r2SCAN+U shifted to the HSE06 gap gives UNaICl4 in C2/m a refractive index along the b axis at 589 nm of 1.71, a n(589 nm) at 5° from the a axis of 1.71 and a refractive index at 589 nm nearly normal to the ab plane of 1.78.